{"compound": "amorphous In-Zn oxide (In:Zn = 1:5)", "system": "O atom (bonded to 4 Zn; to 5 Zn without the defect; 3.40 Å from the defect) at an O vacancy holding one H (charge +1; as H on metal; the missing O was bonded to 4 Zn; nearest metals Zn at 1.9 Å, Zn at 2.0 Å, Zn at 2.1 Å, Zn at 3.1 Å and Zn at 3.1 Å)", "method": "HSE06 on r2SCAN geometries", "remark": "such values missed their lab check; a learned potential made the glass; the sign means little, as η is near 1", "¹⁷O C_Q [MHz]": -2.81}
{"compound": "gaseous Ru(HCOO)Cl3", "method": "r2SCAN-D4//ωB97X-V", "singlet–triplet energy difference (singlet minus triplet) [kJ/mol]": 19.6, "energy of the quintet relative to the triplet [kJ/mol]": 0.7}
{"compound": "H diffusion in bulk Ir", "method": "RPBE", "remark": "the same calculation in r2SCAN missed its lab check", "activation enthalpy of diffusion, including any defect formation enthalpy [eV]": 0.31}
{"compound": "amorphous InGaZnO4 with 6.9 OH per nm²", "system": "reaction O-H* + InMe2(dmp) → O-InMe(dmp)* + CH4 (first ligand exchange; dmp = 3-dimethylaminopropyl), 1.16 nm² cell", "method": "rev-vdW-DF2//r2SCAN+rVV10", "remark": "not checked against measurements; a bond of the adsorbed molecule has already changed; includes a rearrangement of the surface; one patch of a glass that a learned potential made", "initial-state adsorption energy ΔE_ads (negative if energetically favourable) [eV]": -1.01}
{"compound": "HfSiO4", "space_group": "I41/amd", "system": "La on Hf's site next to Y on Hf's site, in its lowest form at each charge", "method": "HSEsol", "remark": "the supercell may bias an open shell's anisotropy; not checked against measurements", "P_min (q = -1, EF at VBM), lowest principal value of the elastic dipole tensor Pij (P > 0 for expansion) [eV]": 35.3, "intermediate principal component of the defect elastic dipole in charge state -1, Fermi energy at the valence-band maximum, positive for a defect that expands the host [eV]": 39.1, "highest elastic dipole principal value for the defect with charge -1, Fermi level at the top of the valence band (expansion positive) [eV]": 43.2}
{"compound": "amorphous SiO2 with 4.1 OH per nm²", "system": "Br atom (in Br2Ti; bonded to Ti; one of 2 alike) of the adsorbed product of the step O-H* + O-TiBr3* → (O)2TiBr2* + HBr (earlier: TiBr4 binds at O-H and loses Br as HBr), coverage 0.69 per nm²", "method": "PBEsol ΔSCF on r2SCAN+rVV10 geometries", "remark": "its lab check passed, but had no case like this; one small patch, and a learned potential made the glass; the surface is metastable, as it has a lower form; the product may have lower forms", "Br 3d5/2 BE (vs. E_vac of the adsorbate-free surface, one-point calibration to experiment) [eV]": 75.16}
{"compound": "amorphous In-Ga-Zn oxide (In:Ga:Zn = 2:3:1)", "system": "Zn atom (bonded to 4 O; 2.68 Å from the defect) at interstitial H (charge -1; as H on metal; nearest metals In at 1.7 Å, Zn at 2.7 Å, Zn at 2.9 Å, Ga at 3.3 Å and Ga at 3.8 Å)", "method": "LAK on r2SCAN geometries", "remark": "such values missed their lab check; a learned potential made the glass; usually not the lowest form at this charge; includes a lasting rearrangement of the glass", "C_Q(⁶⁷Zn) [MHz]": -17.0}
{"compound": "gaseous Pt(NH2)(acac)", "system": "name: (acetylacetonato)(amido)platinum", "method": "ωB97M-V//ωB97X-D3(BJ)", "remark": "not checked against measurements", "ionization energy without geometry relaxation [eV]": 7.89, "adiabatic ionisation potential (AIP) [eV]": 7.55, "EA_v [eV]": 0.27, "adiabatic electron affinity (EA_a) [eV]": 1.11, "first VDE of the corresponding monoanion [eV]": 2.01}